First-principles data

At the DFT (r2SCAN) level, Ag6 Al2 Mg3 [P-1, No. 2] shows an Ag 4d PDOS at EF (states/eV/Ag atom) of 0.035 and an Al 3p PDOS at EF (states/eV/Al atom) of 0.34.
At the DFT (r2SCAN) level, Ge3 Ru2 Y3 [Cmcm, No. 63] shows a mean net atomic charge of Y from Bader analysis of 1.64 e, a mean net atomic charge of Ru from Bader analysis of -1.06 e and a mean net atomic charge of Ge from Bader analysis of -0.93 e.
According to DFT (r2SCAN), C4 Sc1 Ta3 [Cmmm, No. 65] has an average interband dielectric loss factor ε″ over the 800–2500 nm band of 14.
At the r2SCAN with spin–orbit coupling level, Ag1 Cl6 Cs1 Sn1 [P312, No. 149] shows a valence-band spin splitting Δv of 15 meV, a valence-band linear Rashba/Dresselhaus spin-splitting coefficient of 0.07 eV Å and a conduction-electron spin splitting of 0.00 meV.
At the DFT (r2SCAN) level, B2 C1 Co2 Gd1 [I4/mmm, No. 139] shows a free-carrier plasma energy without interband screening of 3.15 eV, a minimum Drude plasma frequency over polarization directions of 2.28 eV, an energy of the lowest plasmon mode of 18.86 eV, a solar absorptance αs (opaque) of 43 %, a T_lum (film thickness 10 nm) of 19 % and a width of the photon-energy range with hyperbolic dispersion of 0.00 eV.
According to hybrid DFT (HSE06), C8H4ClN2OTl [P21/c] has a theoretical band gap of 3.55 eV.
According to DFT (r2SCAN), CsFeHfS3 [P-1] has a mean Cs Bader volume of 35.6 Å³, a mean Fe Bader volume of 12.4 Å³, a mean Hf Bader volume of 12.5 Å³ and a mean S Bader volume of 28.3 Å³.
At the DFT (r2SCAN) level, Si2 Sr2 Zn1 [C2/m, No. 12] shows a stiffness coefficient c11 of 81.7 GPa, a stiffness coefficient c12 of 23.0 GPa, a stiffness coefficient c13 of 28.1 GPa, a stiffness coefficient c22 of 102 GPa, a stiffness coefficient c23 of 23.1 GPa and a stiffness coefficient c33 of 105 GPa.
At the r2SCAN+rVV10 level, Cl4 Eu1 Na1 [P2/c, No. 13] shows a local magnetic moment on Eu of 6.13 Bohr magnetons.
According to r2SCAN+U, Pu3F8 [Pm-3m] has a lightness (L*) of 30, a colour parameter a* of 3, a CIE 1976 b* coordinate of -7 and a C* of 8.
At the r2SCAN+rVV10 level, YInGa2Br6 [R3] shows a hole effective mass in the ab plane of 0.87 m0 and a hole effective mass along the c axis of 8.0 m0.
According to r2SCAN shifted to the HSE06 gap with spin–orbit coupling, Ag1 Bi2 Cs5 [R-3m, No. 166] has a n(E ⊥ c) at 589 nm of 3.17 and an index of refraction for c-polarized light (589 nm) of 3.62.
At the DFT (r2SCAN) level, Ag1 Au3 Pd6 [P2_1/m, No. 11] shows a formation enthalpy of -0.06 eV atom⁻¹.
According to DFT (r2SCAN), B4 U1 W1 [Cmmm, No. 65] has a B 2p electron count per atom (filled states) of 2.4 and an occupied B 2p band center relative to the Fermi level of -4.82 eV.
According to DFT (r2SCAN), La2 Ni7 [P6_3/mmc, No. 194] has an ωp of 2.17 eV, a root-mean-square Fermi velocity of 2.01 ×10⁵ m/s, a λ × ρ0 of 23.4 ×10⁻¹⁶ Ω m², a lowest free-carrier plasma energy of 1.55 eV, a largest principal plasma frequency of 2.42 eV and a ρλ along the most favorable axis of 19.0 ×10⁻¹⁶ Ω m².
According to hybrid DFT (HSE06), Al1 Fr1 Te2 [C2/c, No. 15] has a theoretical lowest direct bandgap of 2.97 eV, a theoretical band gap including spin-orbit coupling of 2.69 eV and a theoretical spin-orbit-corrected direct band-gap energy of 2.88 eV.
According to DFT (r2SCAN), La1 Ni1 Pd1 [P-6m2, No. 187] has an intensity reflection coefficient at 450 nm of 55 %, an intensity reflection coefficient at 550 nm of 56 %, an intensity reflection coefficient at 633 nm of 56 % and an intensity reflection coefficient at 650 nm of 56 %.
At the DFT (r2SCAN) level, Au1 Ba1 Pd1 Sr1 [F-43m, No. 216] shows a DOS(EF) (with SOC) of 0.55 per eV per atom.
According to DFT (r2SCAN), La3 Mg4 Sc1 [P4/mmm, No. 123] has a DOS at the Fermi level of 0.84 per eV per atom.
At the DFT (r2SCAN) level, Ba3 Mg3 Sr2 [Immm, No. 71] shows a bulk elastic modulus of 15 GPa.
As measured, Mg1 O1 (Fm-3m) has a band gap of 7.6 eV. As measured, Mg1 O1 (rock salt, Fm-3m) has a band gap of 7.7 eV. At the hybrid DFT (HSE06) level, Mg1 O1 [Ibam, No. 72] shows a theoretical lowest direct bandgap of 4.75 eV and a theoretical band gap including spin-orbit coupling of 4.75 eV.
At the DFT (r2SCAN) level, Ag1 Ge1 La1 Sr1 [F-43m, No. 216] shows an ε2^inter(0.5 eV) of 48, an ε2^inter(0.75 eV) of 22, an ε2^inter(1 eV) of 14, an ε2^inter(1.25 eV) of 13, an ε2^inter(1.5 eV) of 25 and an ε2^inter(2 eV) of 20.
According to GW (G0W0@r2SCAN), Ca3 Ga4 O9 [Cmm2, No. 35] has a theoretical band gap of 5.35 eV.
At the r2SCAN shifted to the HSE06 gap level, Ag1 Na3 S2 [Ibam, No. 72] shows a photon energy hν at the 1 per micron onset of direct absorption of 3.76 eV, a theoretical onset–gap separation (E_onset − E_gap) of 0.51 eV, a photon energy hν at the 10 per micron onset of direct absorption of 4.28 eV, an α at 589 nm (direct transitions only) of 0.00 per μm and an ideal solar cell efficiency η (thickness L = 0.5 μm, direct absorption) of 0.4 %.